Task: estimate the DFT-PBE result for a neutral sodium vacancy ($\mathrm{V_{Na}}$) (site 1 of 2) in rhombohedral Na$_{2}$BiNbO$_{6}$ (R3, No. 146) (30-atom cell, from the pure elements) (remark: doubtful: it includes the strain energy of another functional's geometry).
Answer: E$_{form}$ 4.7 eV

Task: estimate the DFT-PBEsol result for a neutral zirconium self-interstitial ($\mathrm{Zr_{i}}$) in orthorhombic ZrPtGe$_{2}$ (Pmn2$_{1}$, No. 31) (32-atom cell, from the pure elements).
Answer: E$_{form}$ 1.1 eV

Q: What does r2SCAN+D3(BJ)-ATM give for neutral tantalum on the niobium site ($\mathrm{Ta_{Nb}}$) in monoclinic TaNbP$_{2}$ (Pc, No. 7) (32-atom cell, from the pure elements) (remark: doubtful: it includes the strain energy of another functional's geometry)?
A: The E$_{form}$ is 0.2 eV.

Task: estimate the DFT (LDA) result for a neutral selenium vacancy ($\mathrm{V_{Se}}$) in 2H-tungsten diselenide (24-atom cell, Se-rich) (remark: doubtful: it includes the strain energy of another functional's geometry).
Answer: E$_{form}$ 3.3 eV

Q: What does PET-OMat-S (machine-learned potential) give for a neutral zinc vacancy ($\mathrm{V_{Zn}}$) (next to 4 Te) in monoclinic Zn$_{5}$SSe$_{2}$Te$_{2}$ (Cm, No. 8) (30-atom cell, from the pure elements)?
A: The E$_{form}$ is 1.7 eV.

Task: estimate the DFT-PBEsol result for a neutral copper interstitial ($\mathrm{Cu_{i}}$) in tetragonal HfZr$_{2}$TiO$_{8}$ (I$\bar{4}$, No. 82) (24-atom cell, from the pure elements).
Answer: E$_{form}$ 4.3 eV

Q: What does r2SCAN+D4 give for a neutral Bi vacancy (site 2 of 2) in BiSbTe3 (Pmc21) (40-atom cell, from the pure elements) (remark: doubtful: it includes the strain energy of another functional's geometry)?
A: The E$_{form}$ is 1.8 eV.

Q: What does revTPSS give for a neutral cadmium self-interstitial ($\mathrm{Cd_{i}}$) in rhombohedral Cd$_{2}$I$_{3}$Cl (R$\bar{3}$m, No. 166) (24-atom cell, from the pure elements) (remark: doubtful: it includes the strain energy of another functional's geometry)?
A: The E$_{form}$ is 1.8 eV.